Formula; Symmetry; Theory; Strongest infrared line wavenumber [cm^-1]; IIR of the strongest band [km/mol]; sum of IR intensities [km/mol]; Wavenumber of the highest-lying longitudinal polar phonon [cm^-1]
SrCaYBiO6; P-1, No. 2; r2SCAN; 554; 893; 7928; 665
RbC3O3; C2/m, No. 12; r2SCAN; 1520; 2354; 4696; 1628
YCrTeO6; P-31c, No. 163; r2SCAN+U and HSE06; 473; 2331; 6818; 750
SrRh2(SeO3)4; P2/m, No. 10; r2SCAN; 630; 3545; 12202; 829
rubidium nickel fluoride Rb2NiF6; Fm-3m, No. 225; r2SCAN+U; 646; 738; 963; 675
Ba2AlSbSe5; Cmc21, No. 36; r2SCAN+rVV10 and r2SCAN; 25; 593; 2822; 393
Eu(SO4)(OH); P21/c, No. 14; r2SCAN and HSE06; 1139; 1090; 6435; 3679
defect stannite ZnIn2Se4; -; r2SCAN+rVV10 and r2SCAN; 199; 690; 1222; 241
gallium aluminum phosphide GaAl4P5; Imm2, No. 44; r2SCAN; 439; 1406; 4738; 492
lead bismuth telluride PbBi4Te7; P-3m1, No. 164; r2SCAN+rVV10 and r2SCAN; 60; 4806; 5989; 142
Ga4B6O15; R3, No. 146; r2SCAN; 1231; 4193; 22224; 1462
CsKNa2Li12Si4O16; I4/m, No. 87; r2SCAN; 946; 2622; 18017; 1009
strontium hafnium nitride SrHfN2; P4/nmm, No. 129; r2SCAN; 447; 3160; 5448; 775
ZnTaO3; P-1; r2SCAN; 600; 1718; 7748; 829
SiTe2; Ibam, No. 72; r2SCAN+rVV10 and r2SCAN; 325; 700; 833; 391
Ca2Hf3O8; C2/m; r2SCAN; 294; 2718; 11009; 674
lanthanum copper tin sulfide La3CuSnS7; P63, No. 173; r2SCAN; 224; 1747; 4999; 395
zinc nickel aluminum oxide ZnNiAlO4; C2/c, No. 15; r2SCAN+U and HSE06; 561; 713; 3927; 749
aluminum telluride AlTe; R3m, No. 160; r2SCAN+rVV10 and r2SCAN; 261; 329; 368; 438
K2NaCo(CN)6; P21/c, No. 14; r2SCAN; 2176; 334; 1960; 2184
RbSO4F; P-1, No. 2; r2SCAN; 1274; 568; 1849; 1338
Sb2Te5; C2/m; r2SCAN+rVV10 and r2SCAN; 78; 947; 2240; 185
cesium magnesium bromide CsMgBr3; P63/mmc, No. 194; r2SCAN+rVV10 and r2SCAN; 265; 335; 690; 298
β-MnO2; P42/mnm; r2SCAN+U and HSE06; 614; 2014; 5023; 832
tetragonal CaWO4; -; r2SCAN; 793; 1838; 4110; 903
RbAg2FeV2O8; P-3, No. 147; r2SCAN+U and HSE06; 729; 6853; 13589; 968
KIn(TeO3)2; Pnma; r2SCAN; 703; 1458; 5296; 813
Bi2O2(C4O4); C2/m, No. 12; r2SCAN+rVV10 and r2SCAN; 1507; 5278; 13976; 1626
tetragonal TaO(PO4); -; r2SCAN; 1024; 5145; 10063; 1238
O3-LiCrO2; -; r2SCAN+U and HSE06; 467; 1758; 2753; 726
LiBF4; P3121; r2SCAN; 1046; 1142; 2388; 1162
scandium selenide ScSe2; P-1, No. 2; r2SCAN+rVV10 and r2SCAN; 227; 601; 1260; 322